{"formula": "CaVO2", "sg": "R-3m", "xc": "HSE06 hybrid DFT", "theoretical bandgap [eV]": 3.28}